Simulation summary

Calculations on ordered Ta1.75Nb1.25Cr in P-43m with r2SCAN-L (remark: doubtful: it includes the strain energy of another functional's geometry) yield an E_mix (ref. Nb3Cr and Ta3Cr, both Fm-3m) of -19.70 meV per atom.